[r²SCAN] anatase-type ZrO2 in I41/amd: density = 4.75 g/cm³, energy above competing phases = 48 meV/atom, cohesive energy = 7.48 eV/atom [observed: ZrO2 (P21/c): cohesive energy 7.59 eV per atom (atomization enthalpy at 298 K, from measured heats, thermochemical cycle); ZrO2 (phase not stated): density 5.68 g/cm³ (powder, 298 K)]
[r²SCAN+rVV10] dialuminum trisulfide in P-3m1: formation energy = -1.18 eV/atom [observed: Al2S3 (P61): formation enthalpy -724 kJ/mol, or -1.501 eV/atom (single crystal, 298 K)]
[r²SCANh] MgSn(SO4)3 in R3c: theoretical band gap = 4.52 eV
[HSE06] PbGeS2 in P2_1/c: theoretical band gap = 1.77 eV
[r²SCAN+rVV10] niobium zinc nitride (Nb3Zn3N) in Fd-3m, (311) slab: surface energy = 2.57 J/m2
[r²SCANh] CdZnSi2P4 in I-4: theoretical band gap = 2.18 eV
[a hydrogen-like model (on r²SCAN's band mass)] cadmium zinc oxide (Cd5ZnO6) in C2/m, Se interstitial (Se(i)) (remark: a hydrogen-like estimate): defect's donor level, below the conduction-band bottom = 0.00 eV, defect's deepest level, from the nearer band edge = 0.06 eV
[r²SCAN] vanadium chromium boride (VCr2B4) in Immm, (112) slab: surface energy = 2.63 J/m2
[r²SCAN] barium lanthanum cobalt oxide (BaLa2CoO5) in P4/mbm: volume = 15.4 Å³/atom
[r²SCAN] lithium copper oxide (Li3Cu2O4) in C2/m, (201) slab: adsorption energy of H by r2SCAN = -1.22 eV, adsorption energy of S by r2SCAN = 1.15 eV, adsorption energy of H less that of S by r2SCAN = -2.36 eV
[r²SCAN+rVV10] lithium cadmium indium sulfide (LiCd2InS4) in Cm: density = 4.14 g/cm³, energy above competing phases = 21 meV/atom, cohesive energy = 3.33 eV/atom
[r²SCAN+rVV10] ilmenite-type MgMnO3, neutral Mn vacancy (V(Mn)), Mn-rich: formation energy = 11.45 eV
[DD-RSH-CAM with spin-orbit coupling] indium aluminum nitride (In3AlN4) in Pmn2_1: theoretical band gap = 1.82 eV
[HSE06] Be2PN3 in Cmc21: volume = 7.8 Å³/atom
[RPA, on RPBE's structures] intermetallic Pd2PbBi(001) surface in Cm: adsorption energy of H in the RPA = -0.04 eV, adsorption energy of CO in the RPA = -0.52 eV, adsorption energy of H less that of CO in the RPA = 0.47 eV
[r²SCAN+rVV10] Ag24RhP7Te32 in P1: formation energy = 0.03 eV/atom